Computed values

cubic HfN(100) on an orthorhombic Ag2SiO3(001) substrate; r2SCAN+rVV10; shortest nearest-neighbour distance across the interface: 1.96 Å; interfacial dipole: -1.88 eV
monoclinic Ni3Sn4(001) on a cubic PrHg(100) substrate; r2SCAN+rVV10; work of separation W_sep: 2.50 J/m^2; shortest nearest-neighbour distance across the interface: 2.67 Å; work function of Ni3Sn4 minus that of PrHg: 1.28 eV
Fd-3m YNi2(110) on Im-3m V(110); r2SCAN+rVV10; work of separation W_sep: 4.26 J/m^2; shortest nearest-neighbour distance across the interface: 2.18 Å; work function of YNi2 minus that of V: -0.953 eV
rhombohedral MoS2(0001) on a tetragonal CuGaSe2(101) substrate; r2SCAN+rVV10; work of separation W_sep: 0.252 J/m^2; shortest nearest-neighbour distance across the interface: 2.27 Å; interfacial dipole: -0.289 eV
P63/m Ca5P3O12F(11-20) on Pmc21 InGaN2(110) [wurtzite (10-10)]; r2SCAN+rVV10; work of separation W_sep: 1.13 J/m^2; shortest nearest-neighbour distance across the interface: 2.07 Å; interfacial dipole: -0.726 eV
Fm-3m LaS(100) on Fm-3m Au(111), fit 4; r2SCAN+rVV10; work of separation W_sep: 1.97 J/m^2; shortest nearest-neighbour distance across the interface: 2.94 Å; work function of LaS minus that of Au: -3.19 eV
Fm-3m Al(110) on Pnnm RuSb2(010), fit 3; r2SCAN+rVV10; shortest nearest-neighbour distance across the interface: 2.51 Å; interfacial dipole: -0.435 eV
Fm-3m Al(110) on Fd-3m ZnAl2O4(110); r2SCAN+rVV10; shortest nearest-neighbour distance across the interface: 1.73 Å; interfacial dipole: -0.656 eV
tetragonal YSi2(001) on a trigonal CaMg2Bi2(0001) substrate; r2SCAN+rVV10 (remark: this method failed a lab check: work of separation); work of separation W_sep: 0.839 J/m^2
Y2O3(110)–Rh(111) interface; r2SCAN+rVV10 (remark: this method failed a lab check: a work of adhesion's change between two substrates); work of separation W_sep: 1.98 J/m^2; adhesion energy Wad (capped at twice the metal's surface energy): 1.98 J/m^2; contact angle θ: 105 °
TiCuGeAs (P4/nmm); r²SCAN; total magnetic moment per atom: 0.0 Bohr magnetons per atom
cubic Fe3Al(110) on a cubic Al(110) substrate; r2SCAN+rVV10; work of separation W_sep: 3.20 J/m^2; shortest nearest-neighbour distance across the interface: 2.45 Å; work function of Fe3Al minus that of Al: 0.688 eV